{"compound": "Mn2TiO6", "space_group": "C2/m", "method": "HSE06, on the structure from r2SCAN", "electronic permittivity": 6.65}
{"compound": "trigonal ScHgCsSe₃", "space_group": "P3m1", "method": "HSEsol", "electronic permittivity": 6.39, "lowest optical vibration at Γ [cm⁻¹]": 28, "highest vibration at Γ, with the longitudinal shift [cm⁻¹]": 284}
{"compound": "rhombohedral Ga₁₂CdP₁₂S", "space_group": "R3", "method": "r2SCANh", "electronic permittivity": 8.69, "lowest optical vibration at Γ [cm⁻¹]": 74, "highest vibration at Γ, with the longitudinal shift [cm⁻¹]": 406}
{"compound": "rhombohedral ZnMg₃Si₃As₆Te", "space_group": "R3", "method": "r2SCANh", "electronic permittivity": 8.49, "lowest optical vibration at Γ [cm⁻¹]": 71, "highest vibration at Γ, with the longitudinal shift [cm⁻¹]": 412}
{"compound": "orthorhombic TaMg₂N₃", "space_group": "Cmc2₁", "method": "DFT (r2SCAN)", "electronic permittivity": 4.89, "lowest optical vibration at Γ [cm⁻¹]": 136, "highest vibration at Γ, with the longitudinal shift [cm⁻¹]": 873}
{"compound": "Y4Al2O9", "space_group": "P21/c", "method": "r2SCAN0", "electronic permittivity": 3.16, "lowest optical vibration at Γ [cm⁻¹]": 77, "highest vibration at Γ, with the longitudinal shift [cm⁻¹]": 944}
{"compound": "orthorhombic CuLa₂SbSe₄S", "space_group": "Pnma", "method": "DFT (r2SCAN)", "electronic permittivity": 13.24}
{"compound": "baddeleyite-type titania", "space_group": "P2₁/c", "method": "r2SCANh", "electronic permittivity": 6.37, "lowest optical vibration at Γ [cm⁻¹]": 135, "highest vibration at Γ, with the longitudinal shift [cm⁻¹]": 872, "experiment": "TiO2 (rutile, P42/mnm): electronic permittivity 7 (single crystal, direction not clearly stated)"}
{"compound": "hexagonal AlF₃ (aluminum trifluoride)", "space_group": "P6₃22", "method": "DFT (r2SCAN)", "electronic permittivity": 2.04, "lowest optical vibration at Γ [cm⁻¹]": 210, "highest vibration at Γ, with the longitudinal shift [cm⁻¹]": 786}
{"compound": "triclinic Hf₄Cr₃Na₂Si₃O₂₄", "space_group": "P1", "method": "DFT (r2SCAN)", "electronic permittivity": 3.34, "lowest optical vibration [cm⁻¹]": 29, "highest vibration at Γ, with the longitudinal shift [cm⁻¹]": 1118, "largest principal Born charge of Hf [e]": 7.35, "largest principal refractive index": 1.85}
{"compound": "AgBTe2", "space_group": "I-42d", "method": "HSE06+D3", "electronic permittivity": 9.32, "lowest optical vibration at Γ [cm⁻¹]": 28, "highest vibration at Γ, with the longitudinal shift [cm⁻¹]": 576}
{"compound": "hexagonal Be₃SrO₄", "space_group": "P6̄2c", "method": "DFT (r2SCAN)", "electronic permittivity": 2.98, "lowest optical vibration at Γ [cm⁻¹]": 98, "highest vibration at Γ, with the longitudinal shift [cm⁻¹]": 1109}
{"compound": "monoclinic ScLuLi₂CO₂", "space_group": "P2₁/m", "method": "DFT (r2SCAN)", "electronic permittivity": 8.03, "lowest optical vibration at Γ [cm⁻¹]": 111, "highest vibration at Γ, with the longitudinal shift [cm⁻¹]": 695, "lowest polar vibration [cm⁻¹]": 133, "static birefringence": 3.93}
{"compound": "Cu2MnTi2O8", "space_group": "C2/m", "method": "HSE06, on the structure from r2SCAN+U", "electronic permittivity": 5.31}
{"compound": "Ca4CrTiV2O12", "space_group": "P-1", "method": "HSE06, on the structure from r2SCAN+U", "electronic permittivity": 5.67}
{"compound": "GeSiB2As4O13", "space_group": "P1", "method": "hybrid DFT (HSE06)", "electronic permittivity": 2.31, "lowest optical vibration at Γ [cm⁻¹]": 27, "highest vibration at Γ, with the longitudinal shift [cm⁻¹]": 1445}
{"compound": "orthorhombic Ag₃AsS₄ (silver thioarsenate)", "space_group": "Pmn2₁", "method": "r2SCANh", "electronic permittivity": 6.48, "lowest optical vibration at Γ [cm⁻¹]": 27, "highest vibration at Γ, with the longitudinal shift [cm⁻¹]": 412}
{"compound": "trigonal ZnMg₃Ca₂P₄", "space_group": "P3̄m1", "method": "r2SCANh", "electronic permittivity": 7.26, "lowest optical vibration at Γ [cm⁻¹]": 96, "highest vibration at Γ, with the longitudinal shift [cm⁻¹]": 402}
{"compound": "Cu2CdTiSe4", "space_group": "Pmn21", "method": "HSEsol", "electronic permittivity": 8.47, "lowest optical vibration at Γ [cm⁻¹]": 38, "highest vibration at Γ, with the longitudinal shift [cm⁻¹]": 362}
{"compound": "manganese metasilicate clinopyroxene", "method": "HSE06, on the structure from r2SCAN+U", "electronic permittivity": 3.02}
{"compound": "orthorhombic K₂Hf₃O₈", "space_group": "Pmmn", "method": "r2SCAN0", "electronic permittivity": 2.69, "lowest optical vibration at Γ [cm⁻¹]": 30, "highest vibration at Γ, with the longitudinal shift [cm⁻¹]": 994}
{"compound": "BaMnAlF7", "space_group": "C2/c", "method": "HSE06, on the structure from r2SCAN+U", "electronic permittivity": 2.23}
{"compound": "triclinic Ba₄Ti₄CN₂F₂₂", "space_group": "P1̄", "method": "r2SCANh", "electronic permittivity": 2.69, "lowest optical vibration at Γ [cm⁻¹]": 33, "highest vibration at Γ, with the longitudinal shift [cm⁻¹]": 2243}
{"compound": "Ti2PoO6", "space_group": "P-1", "method": "hybrid DFT (HSE06)", "electronic permittivity": 5.53, "lowest optical vibration at Γ [cm⁻¹]": 75, "highest vibration at Γ, with the longitudinal shift [cm⁻¹]": 842}
{"compound": "monoclinic MoCrO₆", "space_group": "P2₁/c", "method": "DFT (r2SCAN)", "electronic permittivity": 3.97, "lowest optical vibration at Γ [cm⁻¹]": 25, "highest vibration at Γ, with the longitudinal shift [cm⁻¹]": 1104, "mean frequency of the polar vibrations [cm⁻¹]": 175}
{"compound": "KNbO2", "space_group": "P63/mmc", "method": "r2SCANh", "electronic permittivity": 7.71, "lowest optical vibration at Γ [cm⁻¹]": 72, "highest vibration at Γ, with the longitudinal shift [cm⁻¹]": 694}
{"compound": "Na6BeO4", "space_group": "P63mc", "method": "DFT (r2SCAN)", "electronic permittivity": 2.83, "lowest optical vibration at Γ [cm⁻¹]": 150, "highest vibration at Γ, with the longitudinal shift [cm⁻¹]": 718, "mean frequency of the polar vibrations [cm⁻¹]": 289}
{"compound": "wurtzite lanthanum nitride", "method": "DFT (r2SCAN)", "electronic permittivity": 6.55, "lowest optical vibration at Γ [cm⁻¹]": 94, "highest vibration at Γ, with the longitudinal shift [cm⁻¹]": 539, "mean frequency of the polar vibrations [cm⁻¹]": 314}
{"compound": "monoclinic Ni₂Ge₃O₈", "space_group": "C2/m", "method": "HSE06, on the structure from r2SCAN+U", "electronic permittivity": 3.77}
{"compound": "hexagonal AlIn₂AgO₅", "space_group": "P6̄m2", "method": "DFT (r2SCAN)", "electronic permittivity": 4.36, "lowest optical vibration at Γ [cm⁻¹]": 70, "highest vibration at Γ, with the longitudinal shift [cm⁻¹]": 781, "mean frequency of the polar vibrations [cm⁻¹]": 380}
{"compound": "Zr3GeO8", "space_group": "I-42m", "method": "DFT (r2SCAN)", "electronic permittivity": 4.78, "lowest optical vibration at Γ [cm⁻¹]": 134, "highest vibration at Γ, with the longitudinal shift [cm⁻¹]": 798, "mean frequency of the polar vibrations [cm⁻¹]": 195}
{"compound": "cubic Hf₃GeO₈", "space_group": "P4̄3m", "method": "DFT (r2SCAN)", "electronic permittivity": 4.58, "lowest optical vibration at Γ [cm⁻¹]": 104, "highest vibration at Γ, with the longitudinal shift [cm⁻¹]": 771, "mean frequency of the polar vibrations [cm⁻¹]": 239}